* NH3 on 4H-SiC(000-1) terminated by one H atom per surface C atom, non-dissociative adsorption, θ = 1.02 nm⁻²: r2SCAN+rVV10 deformation energy of the substrate 0.00 eV, E_def(adsorbate) 0.00 eV, adsorbate-surface interaction energy E_int at the adsorbed geometry -0.14 eV, nonlocal dispersion contribution to the adsorption energy -0.08 eV, adsorption ΔZPE 0.03 eV, top harmonic vibrational wavenumber of the adsorbate 3584 1/cm
* tetrakis(dimethylamino)hafnium (TDMAH) on clean molybdenum (110), non-dissociative adsorption, θ = 0.89 nm⁻²: r2SCAN+rVV10 deformation energy of the substrate 0.39 eV, E_def(adsorbate) 1.46 eV, adsorbate-surface interaction energy E_int at the adsorbed geometry -5.52 eV, nonlocal dispersion contribution to the adsorption energy -1.36 eV
* GaMe3 adsorbed on Ge(100)-(2×1), with one H on each dimer atom, non-dissociative adsorption, θ = 0.78 nm⁻²: r2SCAN+rVV10 (remark: at best metastable, as a reacted form is lower in r2SCAN+rVV10) deformation energy of the substrate 0.02 eV, E_def(adsorbate) 0.03 eV, adsorbate-surface interaction energy E_int at the adsorbed geometry -0.57 eV, nonlocal dispersion contribution to the adsorption energy -0.32 eV
* W(NtBu)2(NMe2)2 adsorbed on fluorinated monoclinic HfO2(-111), with 18.3 F per nm², non-dissociative adsorption, θ = 0.57 nm⁻²: r2SCAN+rVV10 (remark: the surface is metastable, as it has a lower form; a bond of the surface opens) deformation energy of the substrate 3.02 eV, E_def(adsorbate) 1.30 eV, adsorbate-surface interaction energy E_int at the adsorbed geometry -5.58 eV, nonlocal dispersion contribution to the adsorption energy -0.56 eV
* Hf(MeCp)2Me(OMe) adsorbed on bare Cu(111), non-dissociative adsorption, θ = 0.67 nm⁻²: r2SCAN+rVV10 deformation energy of the substrate 0.02 eV, E_def(adsorbate) 0.10 eV, adsorbate-surface interaction energy E_int at the adsorbed geometry -1.30 eV, nonlocal dispersion contribution to the adsorption energy -0.77 eV
* SiMe2(NMe2)2 adsorbed on bare Ti(0001), non-dissociative adsorption, θ = 0.84 nm⁻²: r2SCAN+rVV10 (remark: the slab's magnetism is unchecked; the slab's magnetism is probably much exaggerated; at best metastable, as a reacted form is lower in r2SCAN+rVV10) deformation energy of the substrate 0.40 eV, E_def(adsorbate) 0.70 eV, adsorbate-surface interaction energy E_int at the adsorbed geometry -2.38 eV, nonlocal dispersion contribution to the adsorption energy -0.71 eV
* Mo(CO)6 adsorbed on hydroxylated wurtzite ZnO(10-10), with 3.0 terminal OH, 3.0 bridging OH and 3.0 H2O per nm², coverage 0.75 per nm², intact: r2SCAN+rVV10 deformation energy of the substrate 0.01 eV, E_def(adsorbate) 0.02 eV, adsorbate-surface interaction energy E_int at the adsorbed geometry -0.60 eV, nonlocal dispersion contribution to the adsorption energy -0.41 eV
* MeSH adsorbed on bare Ru(0001), non-dissociative adsorption, θ = 0.99 nm⁻²: r2SCAN+rVV10 (remark: at best metastable, as a reacted form is lower in r2SCAN+rVV10) deformation energy of the substrate 0.12 eV, E_def(adsorbate) 0.02 eV, adsorbate-surface interaction energy E_int at the adsorbed geometry -1.94 eV, nonlocal dispersion contribution to the adsorption energy -0.36 eV, adsorption ΔZPE 0.05 eV, top harmonic vibrational wavenumber of the adsorbate 3142 1/cm
* imidazole adsorbed on amorphous SiO2 with 4.1 Si-CH3 per nm², non-dissociative adsorption, θ = 0.69 nm⁻²: r2SCAN+rVV10 (remark: one small patch, and a learned potential made the glass) deformation energy of the substrate 0.06 eV, E_def(adsorbate) 0.01 eV, adsorbate-surface interaction energy E_int at the adsorbed geometry -0.79 eV, nonlocal dispersion contribution to the adsorption energy -0.37 eV
* MeOH adsorbed on hydroxylated monoclinic ZrO2(-111), with 4.5 bridging OH per nm², non-dissociative adsorption, θ = 0.75 nm⁻²: r2SCAN+rVV10 (remark: a bond of the surface opens) deformation energy of the substrate 0.71 eV, E_def(adsorbate) 0.22 eV, adsorbate-surface interaction energy E_int at the adsorbed geometry -2.28 eV, nonlocal dispersion contribution to the adsorption energy -0.20 eV, adsorption ΔZPE 0.04 eV, top harmonic vibrational wavenumber of the adsorbate 3090 1/cm
* HI at the mono-H-terminated Si(111) surface, one H per topmost Si, non-dissociative adsorption, θ = 0.87 nm⁻²: r2SCAN+rVV10 deformation energy of the substrate 0.00 eV, E_def(adsorbate) 0.00 eV, adsorbate-surface interaction energy E_int at the adsorbed geometry -0.13 eV, nonlocal dispersion contribution to the adsorption energy -0.10 eV, adsorption ΔZPE 0.02 eV, top harmonic vibrational wavenumber of the adsorbate 2241 1/cm
* Ta(NtBu)(NEt2)3 adsorbed on Si0.5Ge0.5(100)-(2×1), with one H on each dimer atom, non-dissociative adsorption, θ = 0.41 nm⁻²: r2SCAN+rVV10 (remark: one random arrangement of the alloy) deformation energy of the substrate 0.01 eV, E_def(adsorbate) 0.01 eV, adsorbate-surface interaction energy E_int at the adsorbed geometry -0.82 eV, nonlocal dispersion contribution to the adsorption energy -0.66 eV
* TaCl5/NiSi(010), clean surface, Pnma setting (b shortest), non-dissociative adsorption, θ = 0.89 nm⁻²: r2SCAN+rVV10 (remark: the thin slab distorts; the surface is metastable, as it has a lower form; at best metastable, as a reacted form is lower in r2SCAN+rVV10) deformation energy of the substrate 0.49 eV, E_def(adsorbate) 2.37 eV, adsorbate-surface interaction energy E_int at the adsorbed geometry -5.19 eV, nonlocal dispersion contribution to the adsorption energy -0.69 eV, adsorption ΔZPE 0.02 eV, top harmonic vibrational wavenumber of the adsorbate 411 1/cm
* Ir(111) with adsorbed BH3 and no other surface species or termination layer, non-dissociative adsorption, θ = 0.98 nm⁻²: r2SCAN+rVV10 (remark: at best metastable, as a reacted form is lower in r2SCAN+rVV10) deformation energy of the substrate 0.25 eV, E_def(adsorbate) 1.37 eV, adsorbate-surface interaction energy E_int at the adsorbed geometry -4.57 eV, nonlocal dispersion contribution to the adsorption energy -0.23 eV, adsorption ΔZPE -0.01 eV, top harmonic vibrational wavenumber of the adsorbate 1837 1/cm
* Ta(NMe2)5 adsorbed on β-Si3N4(0001) with 6.0 F and 6.0 NH per nm², non-dissociative adsorption, θ = 0.67 nm⁻²: r2SCAN+rVV10 deformation energy of the substrate 0.01 eV, E_def(adsorbate) 0.04 eV, adsorbate-surface interaction energy E_int at the adsorbed geometry -0.78 eV, nonlocal dispersion contribution to the adsorption energy -0.61 eV
* BuSH adsorbed on bare anatase TiO2(101), coverage 0.86 per nm², intact: r2SCAN+rVV10 deformation energy of the substrate 0.16 eV, E_def(adsorbate) 0.08 eV, adsorbate-surface interaction energy E_int at the adsorbed geometry -1.41 eV, nonlocal dispersion contribution to the adsorption energy -0.42 eV